Simulation summary

## WRuIrCo (Pmmm), -1.5% uniaxial strain along [100]
DFT-PBEsol results
density of states within about 0.2 eV of the Fermi level: 0.528 states/eV per atom
mean Fermi velocity: 4.663 10⁵ m/s
energy relative to the unstrained cell: 3.401 meV/atom
uniaxial stress, positive in tension: -5.438 GPa

## Ni6 Pd1 Pt1 (Pmm2, no. 25)
revPBE results
density of states within about 0.2 eV of the Fermi level: 1.803 states/eV per atom
spin polarisation near the Fermi level: -79.64 %
largest spin moment on one atom: 0.753 μB

## Mn3 Ni1 (Pm-3m, no. 221)
DFT-PBE results
remark: not the ground state; doubtful
density of states within about 0.2 eV of the Fermi level: 1.247 states/eV per atom

## As1 Ga2 In1 N2 (P3m1, no. 156)
DFT-r2SCAN results
density of states within about 0.2 eV of the Fermi level: 0.097 states/eV per atom

## Au5 Sr1 (P6/mmm, no. 191), ε_[0001] = -0.75%, uniaxial
PW91 results
density of states within about 0.2 eV of the Fermi level: 0.368 states/eV per atom

## Ta (Im-3m, no. 229)
DFT-r2SCAN results
density of states within about 0.2 eV of the Fermi level: 1.254 states/eV per atom
mean Fermi velocity: 6.184 10⁵ m/s

## ThAu2Al2 (P4/nmm)
DFT-PBEsol results
density of states within about 0.2 eV of the Fermi level: 0.405 states/eV per atom
shear modulus (Hill average): 51.11 GPa
Young's modulus (Hill average): 135.2 GPa
elastic constant C11: 197.9 GPa
elastic constant C12: 71.34 GPa
elastic constant C13: 109.3 GPa

## YRuB (P-62m), on the lattice of ScRuB
DFT-PBEsol results
remark: doubtful
density of states within about 0.2 eV of the Fermi level: 0.691 states/eV per atom

## Ge1 Si1 Ti1 (Fdd2, no. 43), -1.6% biaxial strain parallel to (001)
DFT-PBE results
density of states within about 0.2 eV of the Fermi level: 0.353 states/eV per atom
energy relative to the unstrained cell: 9.616 meV/atom
mean in-plane stress, positive in tension: -6.502 GPa

## NaCrN2 (I-42d), +0.8% biaxial strain in the (001) plane
DFT-PBE results
density of states within about 0.2 eV of the Fermi level: 0.378 states/eV per atom
spin polarisation near the Fermi level: 56.04 %
largest spin moment on one atom: 1.061 μB
energy relative to the unstrained cell: 0.388 meV/atom
mean in-plane stress, positive in tension: 0.706 GPa

## Zr5C2N3 (C2/m), on the lattice of Ti5C2N3
revPBE results
density of states within about 0.2 eV of the Fermi level: 0.224 states/eV per atom

## Fe1 Ni1 (R-3m, no. 166), +1.5% (0001) biaxial strain, out-of-plane dimension fixed
DFT-PBEsol results
density of states within about 0.2 eV of the Fermi level: 0.908 states/eV per atom
mean Fermi velocity: 3.415 10⁵ m/s
spin polarisation near the Fermi level: -57.87 %
largest spin moment on one atom: 2.473 μB
mean in-plane stress, positive in tension: 6.583 GPa
measured: unstrained Fe0.5Ni0.5 (alloy, Fm-3m): ordered moment 2.54 μB (single crystal, for Fe, 300 K, disordered, neutron scattering)